Calculated properties

## TlFeF6 (R-3, no. 148)
HSE06 results
largest atomic moment: 4.13 μB
magnetisation: 0.00 T
lead of parallel spins over the best other order: -10 meV per magnetic atom

## CoF3 (I41/a, no. 88)
r2SCAN+U results
largest atomic moment: 3.11 μB
magnetisation: 0.00 T
lead of parallel spins over the best other order: -95.3 meV per magnetic atom
experiment: CoF3 (rhombohedral VF3 type, R-3c): ordered moment = 4.4 μB (for Co, neutron diffraction)

## Ag5Pb2O6 (Cm, no. 8)
r2SCAN results
remark: the magnetic order is undecided
largest atomic moment: 0.38 μB
magnetisation: 0.00 T
size of the spin polarisation at Fermi level: 0.0 %
lead of parallel spins over the best other order: -2.7 meV per magnetic atom

## Li2NiF4 (P1, no. 1)
HSE06 results
largest atomic moment: 1.75 μB
magnetisation: 0.20 T
lead of parallel spins over the best other order: -11 meV per magnetic atom

## CsCu(OH)3 (Cmcm)
r2SCAN+rVV10 results
largest atomic moment: 0.64 μB
magnetisation: 0.00 T
lead of parallel spins over the best other order: -33 meV per magnetic atom

## Fe2OCl4·4H2O (P-42m, no. 111)
r2SCAN+rVV10 results
largest atomic moment: 3.51 μB
magnetisation: 0.00 T
lead of parallel spins over the best other order: -256 meV per magnetic atom

## Cr3F7 (C2/c)
r2SCAN+U results
largest atomic moment: 3.06 μB
magnetisation: 0.00 T
lead of parallel spins over the best other order: -9 meV per magnetic atom

## Co4OCl6 (F-43m, no. 216)
r2SCAN+U results
largest atomic moment: 2.49 μB
magnetisation: 0.00 T
lead of parallel spins over the best other order: -35.5 meV per magnetic atom

## BaCaBi (P63/mmc)
r2SCAN results
largest atomic moment: 0.09 μB
magnetisation: 0.03 T
size of the spin polarisation at Fermi level: 13 %

## CaGd2Te2S2 (R-3m, no. 166)
r2SCAN+D3 results
largest atomic moment: 6.97 μB
magnetisation: 0.00 T
lead of parallel spins over the best other order: -1 meV per magnetic atom

## CuPd2F6 (P42/mnm, no. 136)
r2SCAN results
remark: the magnetic order is undecided
largest atomic moment: 1.36 μB
magnetisation: 0.00 T

## PuCm2O5 (R-3m, no. 166)
r2SCAN results
largest atomic moment: 6.31 μB
magnetisation: 0.00 T
lead of parallel spins over the best other order: -11 meV per magnetic atom

## MnRhH2 (R-3m)
r2SCAN results
largest atomic moment: 3.67 μB
magnetisation: 0.00 T
size of the spin polarisation at Fermi level: 0.0 %
lead of parallel spins over the best other order: -50 meV per magnetic atom

## CdI2-type TiCl2 (P-3m1)
r2SCAN+rVV10 results
largest atomic moment: 1.40 μB
magnetisation: 0.00 T
lead of parallel spins over the best other order: -77 meV per magnetic atom

## CrF3 (Im-3)
r2SCAN+U results
largest atomic moment: 2.40 μB
magnetisation: 0.00 T
lead of parallel spins over the best other order: -4 meV per magnetic atom
experiment: CrF3 (R-3c): ordered moment = 3 μB (for Cr, 4.2 K)

## WCl2F3 (Cm, no. 8)
r2SCAN+U+rVV10 results
largest atomic moment: 0.42 μB
magnetisation: 0.00 T
lead of parallel spins over the best other order: -18 meV per magnetic atom